DFT results

| Compound | Symmetry | Theory | Scattering efficiency of the strongest Raman line above 50 cm⁻¹ in HSE06 [10⁻⁹ per cm and steradian] | Scattering efficiency of all the Raman lines above 50 cm⁻¹, longitudinal ones aside, in HSE06 [10⁻⁹ per cm and steradian] | Share of the strongest Raman line in the spectrum's area, in HSE06 [%] | Highest vibration at Γ, without the longitudinal shift, in HSE06 [cm⁻¹] |
|---|---|---|---|---|---|---|
| orthorhombic perovskite YGaO3 | - | HSE06 | 16.5 | 113.9 | 14 | 684 |
| hexagonal WO3 (tungsten(VI) oxide) | P6 | HSE06 | 1192.4 | 7380.0 | 16 | 1029 |